First-principles data

## gaseous GaMe2(NH2), name: amidodimethylgallium
binary-encounter-Bethe (BEB) theory on G0W0 levels//ωB97X-D3(BJ) results
remark: this method missed its lab check
maximum total EI cross section: 12.5 Å²

## a (001) superlattice of anatase TiO2 and ZrO2, 2 and 1 cation planes in turn, stress-free, space group C2/c, the ideal anatase cell's axes a ≤ b
GGA-PBEsol results
remark: not checked against measurements
a: 3.863 Å
cell parameter along the b axis: 3.863 Å
unit cell parameter c: 9.894 Å
Vf.u.: 36.91 Å³
maximum deviation of the cell angles from 90°: 0.2 deg

## adsorbed WF6 on β-Si3N4(0001) terminated with 6.0 Cl plus 6.0 NH per nm², coverage 0.67 per nm², reacted: split into WF5Cl (with Cl from the surface, unbound) and F (on Si), 1 W-F bond opened
HSE06-D3//r2SCAN+rVV10 results
remark: not checked against measurements; other products may be lower
reactive chemisorption energy, gas-phase reference (negative = exothermic): -0.66 eV

## initially bare Cu(111), then modified (added O: 13.7 per nm²), recoil ejection of Cu from the surface, kick along the outward normal to the Cu atom, which has 4 Cu-Cu and 2 Cu-O bonds to the surface and lies 0.93 Å below the highest atom, 0.66 nm² cell at 0 K, one trajectory after a recoil of 7.974 eV
r2SCAN molecular dynamics results
net upward shift of the copper atom 10.49 fs into the trajectory: 0.50 Å
net upward shift of the copper atom 22.53 fs into the trajectory: 1.04 Å
net upward shift of the copper atom 35.57 fs into the trajectory: 1.57 Å
net upward shift of the copper atom 47.34 fs into the trajectory: 2.01 Å
net upward shift of the copper atom 62.7 fs into the trajectory: 2.55 Å
net upward shift of the copper atom 79.8 fs into the trajectory: 3.07 Å

## vacant O site in amorphous In–Si oxide (In:Si = 5:1), averaged over sites
HISS results
remark: a learned potential made the glass; leaves out levels buried in the valence band, so may be too shallow; some of its traps are shallow in r2SCAN, and may ionise in a larger cell
filled Kohn-Sham defect level relative to the conduction band minimum, charge 0: -1.73 eV

## α-cristobalite SiO2(101) with a single-silanol density of 4.9 nm⁻², band of the antisymmetric Si-O stretch of O bonded to C and Si (mixed with the skeletal bend at Si bonded to C and three O; 2 modes per cell) at the reacting site after the step O-H* + Si(nPr)(OMe)3 → O-Si(nPr)(OMe)2* + MeOH, A_cell = 1.6 nm²
GGA-PBEsol results
remark: the product may have lower forms
average length of the stretching bonds: 1.656 Å

## interstitial O in amorphous InGaZnO4 of low density (5.24 g/cm³)
DD-PBE0 results
remark: a learned potential made the glass; not checked against measurements; it may sooner change its charge at most sites; a lower hop is often missed
standard deviation over sites of the lowest single-hop barrier (charge 0, the O-O bond passes to another pair of O): 0.29 eV

## reaction Ru(PhEt)(chd)* → Ru(chd)* + PhEt* on Ru(10-15) precovered with 5.9 NH per nm², 1.69 nm² cell, PhEt: ethylbenzene, chd: 1,3-cyclohexadiene
harmonic transition-state theory on RPBE//rev-vdW-DF2 results
remark: a bond is so stretched that an adsorbate may be little more than its pieces; the layer rearranges into a higher form than its reference, and a lower one may exist; an adsorbate's ring lies on the surface, and has nearly left its metal; it may split as it lands; the search may have missed a lower arrangement of the layer; may be too fast, as any rise to the separated fragments isn't counted; the reactant is unbound in this method, so this means little
log10 of the forward rate constant in s⁻¹ at 200 °C: 8.6
log10 of the forward rate constant in s⁻¹ at 300 °C: 9.4
log10 of the forward rate constant in s⁻¹ at 400 °C: 9.9

## non-crystalline In–Ga–Zn oxide with [In]:[Ga]:[Zn] = 10:1:1, O atom (bonded to 4 In; 3.64 Å from the defect) at interstitial H (charge +1; as a hydroxyl; nearest metals In at 2.8 Å, Zn at 2.8 Å, In at 2.9 Å, Ga at 3.4 Å and In at 3.7 Å)
r²SCAN results
remark: not checked against measurements; a learned potential made the glass; includes a lasting rearrangement of the glass; without the cell's charged background, about 0.2 eV higher per unit of positive charge; with the core hole its sign may differ
initial-state oxygen 1s core-electron binding energy minus its mean value in the film without defects: 0.00 eV
initial-state O 1s core-level binding energy shift relative to the same atom in the defect-free structure: 0.26 eV

## monoclinic ZrO2, substitutional Ru impurity at the Zr site, charge -3, spin 1/2, about C1 symmetry, nucleus: Zr with 7 O at 2.12 to 2.30 Å and 1 Ru at 2.68 Å, 2.68 Å from the atom with the most spin
PBEsol on HSE06 geometries results
remark: not checked against measurements; this charge is never the stable one
CQ(⁹¹Zr): 21.2 MHz

## N2H4 adsorbed on Mo(321) precovered with 9.0 CO per nm², 1.11 nm² cell
rev-vdW-DF2 results
remark: this method missed its lab check on clean surfaces; the layer rearranges into a lower form than its reference; the layer has a lower arrangement that the search missed; the search may have missed a lower arrangement of the layer
E_ads (negative if bound): -2.36 eV

## CC(O)O* on Rh(100)
rev-vdW-DF2 results
remark: this method missed its lab check
formation energy w.r.t. CH4(g) + H2O(g) + H2(g): 3.10 eV

## outward diffusion of F at the Al/Rh-terminated RhAl(110) surface, the most weakly bound atom of an adsorbed layer of 10.6 F atoms/nm² (8 per cell), with the others left on the surface, from its most stable site 2.15 to 4.3 Å deep to that on the surface
rev-vdW-DF2 + harmonic transition-state theory results
remark: not checked against measurements; the layer reconstructs the surface, and other reconstructions may be lower; metastable, as a structure with a displaced host atom lies over 1 eV lower
common logarithm of the first-order rate constant (s⁻¹) at 200 °C: 10.4
common logarithm of the first-order rate constant (s⁻¹) at 300 °C: 10.8
common logarithm of the first-order rate constant (s⁻¹) at 400 °C: 11.0

## bixbyite In2O3 [Ia-3], N on O's site next to Zn on In's site, charge +3, spin 1/2, on the In site with 6 O at a mean 2.19 Å, about C1 symmetry, nucleus: In with 6 O at 2.11 to 2.36 Å, 3.43 Å from the atom with the most spin
HSE results
remark: the isotropic part lacks core polarization
smallest-magnitude principal component of the indium-115 hyperfine interaction: 29.6 MHz
A(¹¹⁵In) principal value (second largest in magnitude): 30.0 MHz
largest-magnitude principal component of the indium-115 hyperfine interaction: 41.5 MHz

## clean NbN(100) surface after uptake of 20.6 H atoms/nm², removal of one surface atom as NbH(g), A = 0.78 nm² per surface cell
rev-vdW-DF2//r2SCAN+rVV10 results
remark: not checked against measurements; a rebuilt layer, which a real surface needn't reach; an upper bound
E_removal (easiest site found, any ligands from the surface): 8.78 eV

## β-Ga2O3 [C2/m], Ca on Ga's site next to Zr on Ga's site, charge +1, spin 1/2, on the Ga site with 6 O at a mean 2.00 Å and the Ga site with 6 O at a mean 2.00 Å, about C1 symmetry, nucleus: Ca with 6 O at 2.15 to 2.31 Å, part of the defect, 2.29 Å from the atom with the most spin
DD-PBE0 on HSE06 geometries results
⁴³Ca quadrupolar coupling constant CQ: -3.58 MHz
net spin within the atom's Voronoi cell: -0.001 electrons

## ScAl [Pm-3m], Y solute, chemical potentials bounded by the elemental phases or spontaneous vacancy formation, competing compounds not considered
optB86b-vdW on r2SCAN geometries results
remark: the same calculation in r2SCAN missed its lab check; this route is in doubt
equilibrium activation energy Q for diffusion via Sc vacancies in the Sc-rich limit, measured from its lowest-energy site: 2.63 eV
equilibrium Ea for Al-vacancy-assisted diffusion from the ground-state site, Sc-rich: 3.29 eV
equilibrium Ea for Sc-vacancy-assisted diffusion from the ground-state site, Al-rich: 1.68 eV
equilibrium activation energy Q for diffusion via Al vacancies in the Al-rich limit, measured from its lowest-energy site: 6.15 eV

## wurtzite ZnO, substitutional Os impurity at the Zn site, M_tot = 2 μ_B at q = +2, M_tot = 3 μ_B at q = +1, metastable state at q = +2
DD-r2SCAN results
remark: a lower electronic state was found; the spin is unsure; such values missed their lab check
E_opt (vertical), electron photoionization to the conduction band from charge +1: 2.18 eV
Eem for hole capture at q = +1 (vertical, if radiative): 1.17 eV

## one additional S atom incorporated in an amorphous TiSi matrix, cell-averaged, highest barrier point of the easiest cell-spanning diffusion path
r²SCAN results
remark: a learned potential made the glass
nearest-neighbour distance of S: 2.21 Å
Nc of S: 5

## amorphous La2Si2O7, reaction Si-O + H2S → Si-SH + H-O of one molecule with one Si-O bond, at one 1.66 Å bond picked as typical, with the attacked Si bonded to 4 O, and the leaving O to 2 Si at an angle of 118° to the bond
PBE0-D3(BJ) on r2SCAN+rVV10 geometries results
remark: the same calculation in r2SCAN+rVV10 missed its lab check on reaction energies; a learned potential made the glass; other bonds change too; the search is unsure in glasses with a metal
reaction energy relative to the gas-phase molecule and the pristine glass (negative = exothermic): 1.40 eV

## diamond (C), Ge-C pair (Ge_C–C_i), charge -2, Cs symmetry, local vibrational mode: the 2nd highest of 5 found about its light atoms
r²SCAN results
remark: the defect has a further local mode, which wasn't calculated
harmonic frequency: 1645 cm^-1
harmonic vibrational wavenumber after ¹²C → ¹³C isotopic substitution of the defect's C: 1608 cm^-1

## Ti2N [P42/mnm], Ir diffusing by the vacancy mechanism, Ti-site substitutional–vacancy pair, vacancy also on the Ti site
RPBE on r2SCAN geometries results
remark: the same calculation in r2SCAN missed its lab check
activation energy for diffusion with a frozen-in vacancy concentration: 1.63 eV

## GaAs (F-43m) at a substitutional Hg doping level of 3.4×10²⁰ cm⁻³ (Ga-site dopant fraction x = 1.56%), neutral dopants in a periodic supercell, undoped r2SCAN lattice parameters
r²SCAN results
remark: not checked against measurements
SOC-induced change in E_VBM − EF (undoped host, rigid-band approximation, same hole concentration): 0.086 eV

## gas-phase dissociative electron attachment e⁻ + Ru(acac)2(cod) → Ru(acac)2⁻ + cod, acac: acetylacetonato, cod: 1,5-cyclooctadiene
ωB97M-V//ωB97X-D3(BJ) results
remark: not checked against measurements
0 K thermochemical limit for the reaction: 1.28 eV